DFT results

| formula | symmetry | system | method | remark | result |
|---|---|---|---|---|---|
| NaSr2SiI | P4mm | +1% uniaxial strain along [001] | DFT-r2SCAN | - | atomic volume 43.9 Å3/atom |
| Pb$_{4}$CGe$_{3}$ | Amm2 | - | MACE-MPA-0 (machine-learned potential) | without LO-TO splitting | top zone-centre optical mode 352 1/cm |
| AuVO2 | R-3m | - | PBE+D3(BJ) | - | magnetization M 0.25 Bohr magnetons per atom |
| La3Ni8B4C2 | Fmmm | - | DFT-PBE | - | magnetization M 0.00 Bohr magnetons per atom |
| Sn$_{2}$GeC | I2$_{1}$2$_{1}$2$_{1}$ | +1.2% biaxial strain in the (001) plane | PET-OMAD-S (machine-learned potential) | - | atomic volume 21.1 Å3/atom |
| Ti4WC5 | R-3m | +2% uniaxial strain along [0001], other dimensions held | GFN1-xTB (tight binding) | - | strain energy 5.025 meV per atom; tension-positive uniaxial stress 8.165 GPa |
| GeBi$_{3}$SbSe$_{7}$ | P3m1 | - | DFT (LDA) | doubtful: the gap is so narrow that the bands may be inverted | CBM effective mass 0.13 m₀ |
| orthorhombic molybdenum hemicarbide | - | +1% biaxial strain in the (001) plane, other dimensions held | DFT (LDA) | - | electronic DOS in a window of about ±0.4 eV centered on the Fermi energy 0.570 states/eV per atom; strain energy 5.665 meV per atom; mean in-plane stress σ$_{∥}$ (positive = tensile) 7.281 GPa |
| NbVO$_{5}$ | Cm | at 4 GPa | DFT-PBEsol | - | hole effective mass (harmonic mean over directions) 1.961 m₀ |
| ScTaO4 | P-4m2 | at 4.5 GPa | DFT-HSE06 | - | calculated smallest direct gap 4.462 eV |
| Sn$_{2}$HF | P-4m2 | at 6 GPa | PBEsol+SOC | - | electronic DOS in a window of about ±0.2 eV centered on the Fermi energy 0.320 states/eV per atom; mean magnitude of the group velocity on the Fermi surface 7.457 10⁵ m/s |
| PbLa$_{2}$Cu$_{2}$O$_{6}$ | I4/mmm | - | SevenNet-0 (machine-learned potential) | - | K$_{0}$ 128 GPa |